Computed values

crystal; symmetry; system; functional; remark; result
NH2 adsorbed on fluorinated anatase TiO2(101), with 5.2 terminal F and 5.2 bridging F per nm²; -; coverage 0.86 per nm², intact; ωB97M-V//r²SCAN+rVV10; not checked against measurements; adsorption energy (negative if bound) -0.46 eV
gas-phase formation of GeCl3SiH3 and SiH3Cl from GeCl4 and Si2H6 by silylation; -; -; PW6B95-D3(BJ)//ωB97X-D3(BJ); not checked against measurements; activation enthalpy at 298 K (from separated reactants, singlet path) 200.3 kJ/mol
gaseous Hf(O)H; -; name: hydridooxohafnium; ωB97M-V//ωB97X-D3(BJ); -; "Hf 6s share of the extra electron's orbital in the relaxed anion 54 %; Hf 5d share of the extra electron's orbital in the relaxed anion 21 %; H 1s share of the extra electron's orbital in the relaxed anion 8 %; share of the extra electron's orbital in the relaxed anion that lies outside the free atoms' occupied shells 15 %; root-mean-square radius of the extra electron's orbital in the relaxed anion 2.2 Å"
gas-phase dissociation TeH(OMe) → TeH + OCH3; -; -; PBE0-D3(BJ)//ωB97X-D3(BJ); not checked against measurements; bond dissociation energy at 0 K 1.86 eV
amorphous InGaZnO4; -; Zn atom (bonded to 4 O at 1.88 to 2.20 Å), no defects, quench #5; HSE06 on r²SCAN geometries; "such values missed their lab check; a learned potential made the glass"; quadrupole coupling C_Q of ⁶⁷Zn 33.7 MHz
amorphous In-Ga-Zn-O (In:Ga:Zn = 1:2:1); -; Ga atom (bonded to 4 O at 1.80 to 1.93 Å) (the lower in coupling of 2 such), no defects, quench #3; LAK on r²SCAN geometries; "such values missed their lab check; a learned potential made the glass"; quadrupole coupling C_Q of ⁷¹Ga -22.1 MHz
BH2Cl/Ru(0001) adsorption system; -; -; RPBE//rev-vdW-DF2; the same calculation in rev-vdW-DF2 missed its lab check on binding energies; "harmonic free energy of adsorption at 10 Pa (200 °C) -0.53 eV; harmonic free energy of adsorption at 10 Pa (300 °C) -0.26 eV; harmonic free energy of adsorption at 10 Pa (400 °C) 0.00 eV"
gaseous WF3Cl; -; name: chlorotrifluorotungsten; ωB97M-V//ωB97X-D3(BJ); -; "W 5d share of the extra electron's orbital in the relaxed anion 77 %; Cl 3p share of the extra electron's orbital in the relaxed anion 9 %; F 2p share of the extra electron's orbital in the relaxed anion 7 %; W 6s share of the extra electron's orbital in the relaxed anion 4 %; root-mean-square radius of the extra electron's orbital in the relaxed anion 1.4 Å"
tungsten(VI) oxide; P21/c, no. 14; phosphorus dopant on an oxygen site (PO), 4e site, 2-fold W coordination, ⟨d⟩ = 1.97 Å; DD-RSH-CAM; this charge state isn't settled; "distance from the P atom to its nearest neighbour, O (charge +3) 1.63 Å; displacement of the P atom from the lattice site (charge +3) 1.66 Å; distance from the P atom to its nearest neighbour, O (charge +2) 1.63 Å; displacement of the P atom from the lattice site (charge +2) 1.69 Å"
SiO2 layer on the (110) surface of silicon; -; "Si atom (bonded to 4 Si at 2.34 to 2.35 Å; 2.6 Å from the defect's centre; 6.5 Å into the Si from the interface) at interstitial H (charge -1; 8.2 Å into the Si from the interface) in a stack"; r²SCAN ΔSCF on HSE06 geometries; "atoms' shifts narrowly missed their lab check; one small model of the interface; the frozen core made Si's shifts 12% too large in test molecules"; core-level Si 2p binding-energy shift (relative to the mean line inside the Si without the defect) -0.51 eV
the gas-phase ion-pair formation e⁻ + Hhfac → hfac⁺ (rearranged) + H⁻ + e⁻; -; parent molecule: hexafluoroacetylacetone (enol), hfac: the neutral radical of the hexafluoroacetylacetonato ligand; PBE0-D3(BJ)//ωB97X-D3(BJ); not checked against measurements; thermochemical threshold energy at 0 K 13.60 eV
an N dangling bond (backed by two Si and one Ga) near the interface of Si3N4 on the polar faces of GaN; -; 1.3 Å into the amorphous Si3N4 from interface 1, the Ga face, (0001), of GaN against Si3N4, total charge 0, reaction: N-H + H′2 → N-H′ + HH′; HISS; "one path at one site in one model; an end point may not be fully relaxed; the path dips below its end; not checked against measurements"; energy of the final state relative to the neutral passivated site alone and H2 in the gas 1.27 eV